{"compound": "Na3Cr3TiS8", "space_group": "R-3m", "method": "r2SCAN shifted to the HSE06 gap", "calculated onset–gap separation (E_onset − E_gap) [eV]": 0.03, "direct absorption edge (α = 10 μm⁻¹) [eV]": 1.90, "coefficient of direct absorption for 589 nm light [per μm]": 19, "maximum theoretical PV efficiency for a 0.5-micrometer-thick absorber (direct absorption only) [%]": 26.8}
{"compound": "BiHfIrO6", "space_group": "P-31c", "method": "r2SCAN", "calculated band gap [eV]": 0.0}
{"compound": "YBi3Te6", "space_group": "P21/m, #11", "method": "r2SCAN+rVV10", "calculated band gap [eV]": 0.8}
{"compound": "Li2Ni3SbO8", "space_group": "R-3", "method": "r2SCAN+U", "Ni local moment [μ_B]": 0.99}